formula & space group & case & method & remark & result \\
\hline
KZrS2 & #166 & r2SCAN structure & hybrid DFT (HSE06) & the lattice has imaginary phonons at 295 K in one or more functionals & product ρλ of resistivity and mean free path (constant mean free path, along a) 13.9 ×10⁻¹⁶ Ω m²; product ρλ of resistivity and mean free path (constant mean free path, along c) 280 ×10⁻¹⁶ Ω m²; product ρλ of resistivity and mean free path (constant mean free path, from the conductivity's mean over directions) 20.4 ×10⁻¹⁶ Ω m² \\
LuNiGe3 & #65 & r2SCAN structure, axes c < a < b & r²SCAN + SOC + Boltzmann transport with a constant mean free path & the same calculation in r2SCAN missed its lab check; a component's sign depends on the scattering that is assumed; so anisotropic that a polycrystal's value can lie far from the mean & ordinary weak-field Hall coefficient at 295 K (negative if electron-like) (field along a) -0.657 ×10⁻¹⁰ m³/C; ordinary weak-field Hall coefficient at 295 K (negative if electron-like) (field along b) 4.50 ×10⁻¹⁰ m³/C; ordinary weak-field Hall coefficient at 295 K (negative if electron-like) (field along c) -2.08 ×10⁻¹⁰ m³/C; ordinary weak-field Hall coefficient at 295 K (negative if electron-like) (averaged over directions) 0.590 ×10⁻¹⁰ m³/C \\
wz-AlN:B,Lu with 16.7% B and 16.7% Lu as percentages of all cation sites & - & stress-free, one quasi-random Al32B8Lu8N48 cell & r²SCAN+rVV10 & - & mean Bader charge of Al 2.49 e; mean Bader charge of B 2.23 e; mean Bader charge of Lu 1.93 e; mean Bader charge of N -2.35 e \\
α-Al2O3 & #167 & Co-for-Al substitution & DD-RSH-CAM & less sure for a partly filled d or f shell; the carriers may be the host's own; a charge may not be stable; the host's gap may be too wide; this method missed its lab check & transition level above valence band (+4/+2) 0.79 eV; transition level below conduction band (+4/+2) 9.19 eV \\
interstitial H in a stack of orthorhombic Hf0.5Zr0.5O2 between W(001) electrodes with 6.0 more O per nm² & - & 3.1 Å inside the electrode from interface 2, 7.5×10¹³ per cm² & DFT (r2SCAN) & one site in one model; only its sign was checked against measurements & shift of the electron barrier (positive if the effective work function rises) 0.00 eV \\
amorphous Ga-Zn-O with Ga:Zn = 1:5 & - & Zn atom (bonded to 4 O at 1.89 to 2.13 Å) (the lower in coupling of 2 such), defect-free, quenched sample 1 & HSE06 on r²SCAN geometries & such values missed their lab check; a learned potential made the glass & quadrupole coupling C_Q of ⁶⁷Zn 28.3 MHz \\
clean W(110) & - & bis(ethylbenzene)molybdenum adsorbed on a full inhibitor layer of butanal (bound by butanal → C4H7O* + ½ H2; 4.0 per nm²), less one molecule per cell,, 1.48 nm² cell & transition-state theory on r²SCAN+rVV10 & not checked against measurements; with estimated vibrations & Arrhenius activation energy of molecular desorption (250 °C) 1.00 eV; log10 of the prefactor of molecular desorption in s⁻¹ (250 °C) 18.4; log10 of the rate constant of molecular desorption in s⁻¹ (150 °C) 6.5; log10 of the rate constant of molecular desorption in s⁻¹ (250 °C) 8.8; log10 of the rate constant of molecular desorption in s⁻¹ (350 °C) 10.3 \\
the gas-phase reaction WCl4 + SiH4 → WHCl3 + SiH3Cl & - & - & CCSD(T)//PBE0-D3(BJ) & not checked against measurements; oxidative addition wasn't searched & activation enthalpy at 298 K (one step, from separated reactants) 80.9 kJ/mol \\